B2GP-PLYP-D3(BJ)//ωB97X-D3(BJ) run on gas-phase dissociative electron attachment e⁻ + HfMeF3 → HfF3⁻ + CH3 (remark: not checked against measurements) finished: thermodynamic threshold energy at 0 K = 2.18 eV
ωB97M-V//ωB97X-D3(BJ) run on electron-impact dissociative attachment of RhH(CO)3 gas forming Rh(CO)3 and H⁻ (remark: not checked against measurements) finished: thermodynamic threshold energy at 0 K = 2.30 eV
r2SCAN-D4//ωB97X-D3(BJ) run on the gas-phase dissociative ionization e⁻ + Ir(C5Me5)(CO)2 → Ir(CO)2⁺ + C5Me5 + 2 e⁻ (remark: not checked against measurements; a ground state's spin is unsure) finished: thermodynamic threshold energy at 0 K = 12.58 eV
ωB97M-V//ωB97X-D3(BJ) run on dissociative electron attachment to gas-phase CHFClBr yielding CHFCl⁻ + Br (remark: not checked against measurements) finished: thermodynamic threshold energy at 0 K = 1.54 eV
CCSD(T)//ωB97X-D3(BJ) run on the gas-phase dissociative ionization e⁻ + TiCl3(NHMe) → TiCl3 + NHMe⁺ (rearranged) + 2 e⁻ (remark: not checked against measurements; some of this molecule's thresholds have a large triples correction) finished: thermodynamic threshold energy at 0 K = 9.45 eV
ωB97M-V//ωB97X-D3(BJ) run on gas-phase dissociative ionization e⁻ + TiCl(NMe2) → Ti(NMe2)⁺ + Cl + 2 e⁻ (remark: not checked against measurements) finished: thermodynamic threshold energy at 0 K = 10.95 eV
r2SCAN-D4//ωB97X-D3(BJ) run on e + HCOCl → H + ClCO+ + 2e (dissociative ionization, gas phase) (remark: not checked against measurements) finished: thermodynamic threshold energy at 0 K = 12.20 eV
ωB97M-V//ωB97X-D3(BJ) run on gas-phase ion-pair process e⁻ + AlCl(SH) → AlCl⁺ + SH⁻ + e⁻ (remark: not checked against measurements) finished: thermodynamic threshold energy at 0 K = 8.86 eV
CCSD(T)//ωB97X-D3(BJ) run on gas-phase dissociative electron attachment e⁻ + SnH2(NMe2) → SnH2⁻ + NMe2 (remark: not checked against measurements) finished: thermodynamic threshold energy at 0 K = 0.44 eV
ωB97M-V//ωB97X-D3(BJ) run on gas-phase dissociative ionization e⁻ + InMe2(NCO) → InMe2 + NCO⁺ + 2 e⁻ (remark: not checked against measurements) finished: thermodynamic threshold energy at 0 K = 15.85 eV
CCSD(T)//ωB97X-D3(BJ) run on electron-impact dissociative attachment of GeI3 gas forming GeI2 and I⁻ (remark: not checked against measurements) finished: thermodynamic threshold energy at 0 K = -1.95 eV
r2SCAN-D4//ωB97X-D3(BJ) run on gas-phase dissociative ionization e⁻ + MoCpMe(CO)3 → MoCp(CO)3 + CH3⁺ + 2 e⁻ (remark: not checked against measurements) finished: thermodynamic threshold energy at 0 K = 11.88 eV
PBE0-D3(BJ)//ωB97X-D3(BJ) run on gas-phase dissociative electron attachment e⁻ + iPrOH → OiPr⁻ + H, parent molecule: isopropanol (remark: not checked against measurements) finished: thermodynamic threshold energy at 0 K = 2.64 eV
PBE0-D3(BJ)//ωB97X-D3(BJ) run on dissociative electron attachment to gas-phase TiH2Cl yielding TiHCl⁻ + H (remark: not checked against measurements; a ground state's spin is unsure) finished: thermodynamic threshold energy at 0 K = 1.39 eV
B2GP-PLYP-D3(BJ)//ωB97X-D3(BJ) run on the gas-phase dissociative ionization e⁻ + AlMe2(OCH2CF3) → AlMe(OCH2CF3) + CH3⁺ + 2 e⁻ (remark: not checked against measurements) finished: thermodynamic threshold energy at 0 K = 13.25 eV
PBE0-D3(BJ)//ωB97X-D3(BJ) run on gas-phase ion-pair formation e⁻ + InMe3(PH3) → InMe2(PH3)⁺ + CH3⁻ + e⁻ (remark: not checked against measurements) finished: thermodynamic threshold energy at 0 K = 7.96 eV
B2GP-PLYP-D3(BJ)//ωB97X-D3(BJ) run on the gas-phase dissociative electron attachment e⁻ + HfFCl → HfCl + F⁻ (remark: not checked against measurements; spin-contaminated) finished: thermodynamic threshold energy at 0 K = 3.49 eV
PBE0-D3(BJ)//ωB97X-D3(BJ) run on the gas-phase dissociative ionization e⁻ + W(PF3)2 → W(PF3)⁺ + PF3 + 2 e⁻ (remark: not checked against measurements) finished: thermodynamic threshold energy at 0 K = 8.62 eV
PBE0-D3(BJ)//ωB97X-D3(BJ) run on gas-phase ion-pair process e⁻ + TeH(SH) → TeH⁺ + SH⁻ + e⁻ (remark: not checked against measurements) finished: thermodynamic threshold energy at 0 K = 9.03 eV
PBE0-D3(BJ)//ωB97X-D3(BJ) run on dissociative electron ionisation of an isolated HOCl molecule giving neutral ClO, H⁺ and 2 outgoing electrons (remark: not checked against measurements) finished: thermodynamic threshold energy at 0 K = 17.44 eV
CCSD(T)//ωB97X-D3(BJ) run on electron-impact dissociative attachment of Si(O)H2 gas forming Si(O)H and H⁻ (remark: not checked against measurements) finished: thermodynamic threshold energy at 0 K = 2.80 eV
ωB97M-V//ωB97X-D3(BJ) run on formation of the SiF3⁺/I⁻ ion pair in electron collisions with free SiF3I molecules (remark: not checked against measurements) finished: thermodynamic threshold energy at 0 K = 9.46 eV
ωB97M-V//ωB97X-D3(BJ) run on gas-phase dissociative ionization e⁻ + Hdmamp → CH3C(CH2)(CH3)OH⁺ (rearranged) + NMe2 + 2 e⁻, parent molecule: 1-dimethylamino-2-methyl-2-propanol finished: thermodynamic threshold energy at 0 K = 9.12 eV
r2SCAN-D4//ωB97X-D3(BJ) run on dissociative electron attachment to gas-phase InCl2(AsH3) yielding InCl(AsH3)⁻ + Cl (remark: not checked against measurements) finished: thermodynamic threshold energy at 0 K = 1.70 eV